(101) face of α-cristobalite (SiO<sub>2</sub>) bearing 4.9 single silanols (≡Si–OH) per square nanometre, reaction Y-O-H* + SiH(NMe2)3 → Y-O-SiH(NMe2)2* + HNMe2 (next cycle's ligand exchange; following O-H* + YCp3 → O-Y(C5H5)2* + CpH and then O-Y(C5H5)2* + H2O → O-Y(C5H5)(OH)* + CpH and then O-Y(C5H5)(OH)* + H2O → O-Y(OH)2* + CpH; the grafted Y is bonded to three O and one OH of the surface), A<sub>cell</sub> = 1.63 nm²; transition-state theory on HSE06-D3(BJ)//r2SCAN+rVV10 with a ωB97M-V cluster correction (remark: r2SCAN+rVV10 missed its lab check on barriers; a barrierless path may exist; a higher saddle may lie on the way; a surface group had already gained or lost an atom, unlike in the equation; the reference surface relaxed to a lower form; the starting fragment isn't quite the equation's); decadic logarithm of the unimolecular rate constant (s⁻¹) for reaction of the adsorbed complex at 100 °C: -3.9; decadic logarithm of the unimolecular rate constant (s⁻¹) for reaction of the adsorbed complex at 200 °C: -0.7; decadic logarithm of the unimolecular rate constant (s⁻¹) for reaction of the adsorbed complex at 300 °C: 1.4; decadic logarithm of the unimolecular rate constant (s⁻¹) for reaction of the adsorbed complex at 400 °C: 2.8
4H-SiC(11-20) + 3.7 HF/nm² (adsorbed on the bare surface), 1.07 nm² slab cell; r2SCAN+rVV10 (remark: from a provisional projection); arithmetic mean of the H-C ICOHP over added H atoms bonded to 1 C: -8.05 eV; mean H-C bond order (ICOBI) for added H bonded to 1 C: 0.88
ZrO<sub>2</sub>:(Sc,W) in the polar Pca2₁ phase, on 12.5% and 6.25% of cation sites respectively, zero stress, one Zr<sub>26</sub>Sc<sub>4</sub>W<sub>2</sub>O<sub>64</sub> special quasirandom structure (SQS); HSE06 (remark: not checked against measurements); Hill bulk modulus, B<sub>H</sub>: 170 GPa; shear modulus (Voigt–Reuss–Hill average): 95 GPa
monoclinic ZrO2 (P21/c), F on O's site next to interstitial F, charge -1, spin 1/2, on the O site with 3 Zr at a mean 2.09 Å, about C1 symmetry, nucleus: Zr with 6 O at 2.13 to 2.30 Å and 2 F at 2.31 to 2.52 Å, with the most spin; HSE06 (remark: hardly checked against measurements for such a metal; much of the isotropic part may be the PAW potential's error; the isotropic part is numerically unsure by about 3 MHz; the orbital term is left out, and may be large; the isotropic part lacks core polarization); a<sub>iso</sub>(⁹¹Zr): 100 MHz
HfO<sub>2</sub>(001) (monoclinic, clean surface), surface O atom (bonded to 4 Hf; 2.8 Å below the adsorbate-free surface's top heavy atom) beside intact adsorbed CHF3, 0.95 nm⁻² coverage; r2SCAN on r2SCAN+rVV10 geometries (remark: the surface is metastable, as it has a lower form; a bond of the surface opens); ground-state Bader charge of O: -1.35 e; Bader atomic charge q(O) in the core-hole final state, hole charge counted: -0.82 e
outward H diffusion at the N-terminated (10-11) surface of ε-TaN, 1.2 H atoms/nm², from the most stable subsurface site within 2.15 Å of the surface to the most stable surface site, tunneling neglected; rev-vdW-DF2 + harmonic transition-state theory (remark: not checked against measurements); common logarithm of the first-order rate constant (s⁻¹) at 200 °C: 12.9; common logarithm of the first-order rate constant (s⁻¹) at 300 °C: 12.9; common logarithm of the first-order rate constant (s⁻¹) at 400 °C: 13.0
O<sub>2</sub> on clean Ni(100), molecular adsorption, coverage 1.04 nm⁻²; r2SCAN+rVV10 (remark: at best metastable, as a reacted form is lower in r2SCAN+rVV10); shortest bond from adsorbate O to surface Ni: 2.03 Å; largest Δd(O-O) on adsorption: 0.160 Å
V_O defect in the interface region of a-HfO<sub>2</sub> on a-In<sub>2</sub>O<sub>3</sub>, a-HfO<sub>2</sub> side, 1.0 Å from interface 1, local coordination 3 Hf + 1 In; HSE06 (remark: one site in one model; one charge is only metastable; not converged with the cell's size; this method missed its lab check); (+1/0) charge transition level above the VBM of amorphous In<sub>2</sub>O<sub>3</sub>: 2.88 eV; conduction band minimum of amorphous In<sub>2</sub>O<sub>3</sub> minus the (+1/0) charge transition level: -0.85 eV; (+1/0) charge transition level above the VBM of amorphous HfO<sub>2</sub>: 3.17 eV; conduction band minimum of amorphous HfO<sub>2</sub> minus the (+1/0) charge transition level: 2.38 eV
LaF<sub>3</sub> (0001), ligand transfer F* + BCl3 → Cl* + BFCl2, which hands Cl to a top La atom (originally bonded to 9 F; already with 1 Cl in place of as many F), 1.33 nm² slab cell; RPBE//r2SCAN+rVV10 (remark: not checked against measurements); adsorption energy of the reactant in the initial state, negative when bound: -0.05 eV
Pd_4 on TiN(111):O, with O in all sites of the next N layer, best structure from the search, no reaction with the substrate; PBEsol (remark: the same calculation in r2SCAN+rVV10 missed its lab check; an idealized termination); average adatom–adatom binding energy per atom of the cluster, isolated-adatom reference (positive = attractive): 0.70 eV; E<sub>detach</sub> (one atom to an isolated adatom): 1.80 eV; energy per atom relative to the bulk metal: 1.97 eV; binding energy per atom relative to free atoms (positive = bound): 2.48 eV; energy to split into supported clusters of 2 and 2 atoms: 2.25 eV
amorphous Ga-Zn-O with Ga:Zn = 2:1, Ga atom (bonded to 4 O; to 5 O without the defect; 1.85 Å from the defect) at an O vacancy (charge 0; the missing O was bonded to 2 Ga and 2 Zn; nearest metals Zn at 1.6 Å, Zn at 1.6 Å, Ga at 1.9 Å, Ga at 2.5 Å and Ga at 3.5 Å); r²SCAN (remark: not checked against measurements; a learned potential made the glass; with the core hole its sign may differ); initial-state Ga 1s core-level binding energy shift relative to the Ga average in the defect-free film: 0.20 eV; initial-state ΔBE(Ga 1s) vs. the same atom without the defect: 0.40 eV
the aqueous cleavage of the Si-Si bond of SiH2F-SiH3 (a cluster model of silicon) by HF2⁻ with NH4⁺, 3 further explicit waters, etchant at 1 mol/L, its parts already together, associative path; DLPNO-CCSD(T)/CBS//B3LYP-D4 plus ωB97M-V/SMD solvation (remark: this method missed its lab check); reactant-complex free energy at 25 °C, referenced to the free reactants: 23.0 kJ/mol; Gibbs activation energy ΔG‡ of TS1 measured from the separate reactants (2 H transfers with formation of the Si-F bond, 25 °C): 40.9 kJ/mol; Gibbs free energy at 25 °C of adduct intermediate Int1 referenced to the infinitely separated reactants: 20.2 kJ/mol; ΔG‡ of TS2 (Si–Si scission, 25 °C) measured from the separated reactants: 81.5 kJ/mol; Gibbs free energy of the second intermediate (bond cleaved, new group on the central atom) relative to the separated reactants at 25 °C: 72.7 kJ/mol; ΔG(separated reactants → TS3, 25 °C) for Si–O formation coupled with 3 H transfers: 75.6 kJ/mol
gaseous Ru(allyl)I(CO), name: (allyl)(carbonyl)iodoruthenium; G0W0@ωB97X-D3(BJ)//ωB97X-D3(BJ) (remark: not checked against measurements); BE of occupied level 7 (levels counted from the highest, degeneracies grouped): 10.9 eV; BE of occupied level 8 (levels counted from the highest, degeneracies grouped): 12.4 eV; BE of occupied level 9 (levels counted from the highest, degeneracies grouped): 14.4 eV; BE of occupied level 10 (levels counted from the highest, degeneracies grouped): 15.5 eV; BE of occupied level 11 (levels counted from the highest, degeneracies grouped): 15.7 eV; BE of occupied level 12 (levels counted from the highest, degeneracies grouped): 15.8 eV
vapor-phase oxidative addition (OA) step Ir(CH<sub>2</sub>CHCH<sub>2</sub>)(CO)<sub>2</sub> + CH<sub>3</sub>CH<sub>2</sub>I → Ir(CH<sub>2</sub>CHCH<sub>2</sub>)(C<sub>2</sub>H<sub>5</sub>)I(CO)<sub>2</sub>; r2SCAN-D4//ωB97X-D3(BJ) (remark: the same calculation in ωB97M-V missed its lab check on activation energies; backside and radical paths weren't searched); activation enthalpy at 298 K relative to the separated reactants on the singlet surface: 122.9 kJ/mol
Cu (Fm-3m), ordered substitutional alloy with Mn occupying 1/16 of the Cu sites, charge-neutral Cu<sub>15</sub>Mn supercell (Im-3m) under uniaxial tensile stress along [110]; r²SCAN; net magnetic moment M per 16-atom cell at tensile strain ε = 0%: 4.34 Bohr magnetons; net magnetic moment M per 16-atom cell at tensile strain ε = 1%: 4.34 Bohr magnetons; net magnetic moment M per 16-atom cell at tensile strain ε = 2.5%: 4.34 Bohr magnetons; net magnetic moment M per 16-atom cell at tensile strain ε = 5%: 4.35 Bohr magnetons; net magnetic moment M per 16-atom cell at tensile strain ε = 6.2%: 4.35 Bohr magnetons; net magnetic moment M per 16-atom cell at tensile strain ε = 6.9%: 4.35 Bohr magnetons
cubic Sc2O3 (Ia-3), Zr on Sc's site next to interstitial H, charge 0, on the Sc site with 6 O at 2.08 to 2.16 Å, atom: O with 1 Zr at 2.07 Å and 3 Sc at 2.10 to 2.17 Å, 2.1 Å from the defect; r2SCAN ΔSCF (remark: such values missed their lab check); ΔBE(O 1s) vs. defect-free bulk: 0.32 eV; initial-state O 1s binding-energy shift with respect to the pristine crystal: 0.32 eV; final-state relaxation contribution to the O 1s BE shift from the perfect-lattice value: 0.00 eV